compound & space group & case & method & remark & result & experiment \\
\hline
monoclinic Ge4SSe3 & Pm & +3.6% axial strain in the [100] direction & rVV10 & - & lowest optical-branch frequency at the BZ center (negative for an imaginary mode) 30.84 1/cm & - \\
Sn5Te4 & I4/mmm & - & MACE-MPA-0 (machine-learned potential) & - & lowest optical-branch frequency at the BZ center (negative for an imaginary mode) -49.47 1/cm & - \\
chalcopyrite CuGaSe2 & - & - & PBE & - & lowest optical-branch frequency at the BZ center (negative for an imaginary mode) 51.33 1/cm & - \\
β-InSe & P63/mmc & +1.6% biaxial strain in the (0001) plane, other dimensions held & PBE+D3 & - & lowest optical-branch frequency at the BZ center (negative for an imaginary mode) 16.93 1/cm & - \\
orthorhombic VTaO4 & Cmc2_1 & - & MACE-MPA-0 (machine-learned potential) & - & lowest optical-branch frequency at the BZ center (negative for an imaginary mode) 33.77 1/cm & - \\
3R-AgInO2 & - & -3.6% biaxial strain parallel to (10-10), zero out-of-plane strain & PET-OMAD-S (machine-learned potential) & - & lowest optical-branch frequency at the BZ center (negative for an imaginary mode) 68.56 1/cm & - \\
CuCrS2 & R3m & +2% biaxial strain in the (0001) plane & PBEsol & - & lowest optical-branch frequency at the BZ center (negative for an imaginary mode) 80.26 1/cm & - \\
rhombohedral YSc2InN4 & R-3m & - & PET-MAD-S 1.6+D3(BJ) (machine-learned potential) & - & lowest optical-branch frequency at the BZ center (negative for an imaginary mode) 104.5 1/cm & - \\
cubic PbHfMoO6 & F-43m & - & PBE & doubtful & lowest optical-branch frequency at the BZ center (negative for an imaginary mode) -80.29 1/cm & - \\
cubic ZrO2 & Fm-3m & at 7.5 GPa & PBE & - & lowest optical-branch frequency at the BZ center (negative for an imaginary mode) 253.7 1/cm; average high-frequency dielectric constant 5.777; long-wavelength index of refraction (isotropic average) 2.404; birefringence (n_e − n_o) 0.000 & ZrO2 (cubic, Fm-3m) at ambient pressure: electronic permittivity 4.8, refractive index 2.17; ZrO2 (phase not stated) at ambient pressure: size of the birefringence 0.07 \\
monoclinic La3LiAu2O6 & C2/m & - & MACE-MPA-0 (machine-learned potential) & - & lowest optical-branch frequency at the BZ center (negative for an imaginary mode) 43.86 1/cm & - \\
w-InN & - & +0.75% axial strain in the [1-100] direction & LDA & - & lowest optical-branch frequency at the BZ center (negative for an imaginary mode) 84.73 1/cm & - \\
L12 Pt3Ga & - & - & CHGNet 0.3.0 (machine-learned potential) & - & lowest optical-branch frequency at the BZ center (negative for an imaginary mode) 19.05 1/cm & - \\
tetragonal Ga3AlAs4 & I-42m & (100) in-plane biaxial strain of +1.5% & GFN1-xTB (tight binding) & - & lowest optical-branch frequency at the BZ center (negative for an imaginary mode) 60.46 1/cm & - \\
trigonal Al3Sb2As & P3m1 & - & PBEsol & - & lowest optical-branch frequency at the BZ center (negative for an imaginary mode) 44.43 1/cm & - \\
monoclinic ZrSnS4 & P2/m & - & vdW-DF & - & lowest optical-branch frequency at the BZ center (negative for an imaginary mode) 21.95 1/cm & - \\
In2Ga2As3Sb & Pm & - & PET-MAD-S 1.6 (machine-learned potential) & - & lowest optical-branch frequency at the BZ center (negative for an imaginary mode) 37.80 1/cm & - \\
orthorhombic ScNbH2 & Pmmm & +0.8% axial strain in the [100] direction & PBEsol & - & lowest optical-branch frequency at the BZ center (negative for an imaginary mode) 140.1 1/cm & - \\
rhombohedral Al6ScInN8 & R-3m & - & SevenNet-0+D3(BJ) (machine-learned potential) & - & lowest optical-branch frequency at the BZ center (negative for an imaginary mode) 78.80 1/cm & - \\
monoclinic Hf5ZrN6 & C2/m & - & PET-OMAD-S (machine-learned potential) & - & lowest optical-branch frequency at the BZ center (negative for an imaginary mode) 120.2 1/cm & - \\
cubic MgLi2 & Fd-3m & - & LDA & - & lowest optical-branch frequency at the BZ center (negative for an imaginary mode) 99.90 1/cm & - \\
HfZrS2Se2 & P-3m1 & +1% uniaxial strain along [1-100] & PBE+D3(BJ) & - & lowest optical-branch frequency at the BZ center (negative for an imaginary mode) 28.32 1/cm & - \\
TaNb2CuAl7 & Cm & - & PET-OMAD-S (machine-learned potential) & - & lowest optical-branch frequency at the BZ center (negative for an imaginary mode) 104.5 1/cm & - \\
monoclinic Ge2SeSO6 & Pm & - & SevenNet-l3i5 (machine-learned potential) & doubtful: it relaxed to a cell whose proportions differ from the given one's by over 8% & lowest optical-branch frequency at the BZ center (negative for an imaginary mode) 44.67 1/cm & - \\
trigonal CdZnTe2 & P3m1 & - & BLYP & - & lowest optical-branch frequency at the BZ center (negative for an imaginary mode) 37.66 1/cm & - \\
CrN & P-6m2 & - & PET-MAD-S 1.6 (machine-learned potential) & - & lowest optical-branch frequency at the BZ center (negative for an imaginary mode) 387.8 1/cm & - \\
tetragonal PNbS4 & I-4 & (001) in-plane biaxial strain of +1% & SevenNet-l3i5 (machine-learned potential) & - & lowest optical-branch frequency at the BZ center (negative for an imaginary mode) 68.88 1/cm & - \\
hexagonal NbN & P6_3mc & - & PBEsol & - & lowest optical-branch frequency at the BZ center (negative for an imaginary mode) 96.82 1/cm & - \\
orthorhombic Fe4Ni & Fmmm & - & PET-OMat-S (machine-learned potential) & - & lowest optical-branch frequency at the BZ center (negative for an imaginary mode) 51.06 1/cm & - \\
rhombohedral MgInAlO4 & R3m & +1% axial strain in the [1-100] direction & SevenNet-0 (machine-learned potential) & - & lowest optical-branch frequency at the BZ center (negative for an imaginary mode) 111.4 1/cm & - \\
tetragonal Pb2InSbO6 & P4/mmm & - & MACE-MPA-0 (machine-learned potential) & - & lowest optical-branch frequency at the BZ center (negative for an imaginary mode) -124.8 1/cm & - \\
LiBaBi & P-62m & +2% uniaxial strain along [0001], other dimensions held & PBE & - & lowest optical-branch frequency at the BZ center (negative for an imaginary mode) 39.51 1/cm & - \\